Simulation summary

When Rh substituting for In in In$_{2}$Si$_{2}$O$_{7}$ [C2/m] (1 in 8) is calculated with optB86b-vdW (remark: doubtful: it includes the strain energy of another functional's geometry), the substitution energy is 3.29 eV.
When Cu substituting for W in WAl$_{5}$ [P6$_{3}$22] (1 in 6) is calculated with r2SCAN, the substitution energy is 2.02 eV.
We ran PET-OMat-S (machine-learned potential) on Si incorporated on the C sublattice in YMn2Al2C [P4/mmm, no. 123] (1 in every 4 substituted) and found that its substitution energy is -0.32 eV.
We ran r²SCAN+SOC on P substituting for Ge (site 4 of 8) in Sn$_{3}$Ge$_{8}$Si [P3m1] (1 in 24) (remark: doubtful) and found that its substitution energy is 0.06 eV.
When Zn substituting for In (next to 2 As and 2 P) in In$_{3}$Ga$_{3}$PAs$_{5}$ [Pm] (1 in 6) is calculated with LDA (remark: doubtful: it includes the strain energy of another functional's geometry), the substitution energy is 0.43 eV.
When Ba substituting for La (site 3 of 4) in LaP$_{2}$ [Cc] (1 in 8) is calculated with r2SCAN, the substitution energy is 2.00 eV.
When Zr substituting for Al (site 1 of 2) in D022 VAl$_{3}$ [I4/mmm] (1 in 27) is calculated with MS-PBEl (remark: doubtful: it includes the strain energy of another functional's geometry), the substitution energy is 0.54 eV.
When Sn substituting for In (6-fold site) in Ni2AgIn [P-3m1] (1 in 9) is calculated with PET-MAD-S 1.6 (machine-learned potential), the substitution energy is -0.20 eV.
When Fe substituting for Ir (13-fold site) in Ti$_{2}$Ir$_{6}$B [P4/mmm] (1 in 24) is calculated with r²SCAN+rVV10 (remark: doubtful: it includes the strain energy of another functional's geometry), the substitution energy is 0.78 eV.
We ran r2SCAN on Hf substituting for Ti in Ti$_{2}$PS$_{2}$ [R$\bar{3}$m] (1 in 14) (remark: doubtful: it includes the strain energy of another functional's geometry) and found that its substitution energy is -0.51 eV.
When Nb substituting for Mo in Mo$_{2}$RhCo [P4/mmm] (1 in 16) is calculated with PBEsol, the substitution energy is -0.36 eV.
When Si substituting for Sb in ordered In$_{0.5}$Ga$_{0.5}$As$_{0.75}$Sb$_{0.25}$ [Fmm2] (1 in 4) is calculated with r²SCAN+rVV10, the substitution energy is 1.08 eV.
When Sb substituting for Ge in Hf$_{5}$Ge$_{3}$ [P6$_{3}$/mcm] (1 in 12) is calculated with PBEsol, the substitution energy is 0.76 eV.
We ran HSE06 on Au substituting for Rh (site 2 of 3) in Sr$_{2}$Rh$_{4}$InAs$_{3}$ [C222] (1 in 12) and found that its substitution energy is 1.62 eV.
When Na substituting for Ag (site 1 of 2) in Rb$_{2}$Ag$_{2}$GeS$_{4}$ [C2/c] (1 in 8) is calculated with r2SCAN, the substitution energy is -1.57 eV.
When Pb substituting for Ag (site 1 of 2) in Ag$_{2}$TlAlS$_{4}$ [I$\bar{4}$] (1 in 8) is calculated with r2SCAN, the substitution energy is 0.45 eV.
When Li substituting for In in phi-AgIn2 [I4/mcm] (1 in 16) is calculated with r²SCAN+rVV10, the substitution energy is -0.36 eV.
We ran r²SCAN+SOC on Te substituting for Sb in ordered GaAs$_{0.6}$Sb$_{0.4}$ [Cm] (1 in 6) (remark: doubtful: it includes the strain energy of another functional's geometry) and found that its substitution energy is 0.49 eV.
When Ga substituting for Hg (site 1 of 2) in Hg2GeSiAs4 [I-4] (1 in 8) is calculated with PET-OMAD-S+D3(BJ) (machine-learned potential), the substitution energy is -0.42 eV.
We ran SCAN+rVV10 on Al substituting for Pt (11-fold site) in Pt$_{2}$Si [P31m] (1 in 18) (remark: doubtful: it includes the strain energy of another functional's geometry) and found that its substitution energy is -0.16 eV.
We ran HSE06 on Se substituting for S (2-fold site) in CuPS$_{3}$ [P4$_{2}$/mnm] (1 in 24) and found that its substitution energy is 0.25 eV.
We ran HSE06+D3(BJ) on As substituting for Se (site 2 of 5) in TaSn$_{4}$Se$_{10}$ [P$\bar{3}$m1] (1 in 30) and found that its substitution energy is 1.87 eV.
We ran r²SCAN+D3(BJ) on Pb substituting for In (site 1 of 4) in ordered In$_{0.5}$Ga$_{0.5}$Se$_{0.875}$Te$_{0.125}$ [Pm] (1 in 8) and found that its substitution energy is 1.52 eV.
We ran HSE06 on Fe substituting for W in Zr$_{2}$W$_{2}$C$_{3}$ [R$\bar{3}$m] (1 in 8) and found that its substitution energy is 1.25 eV.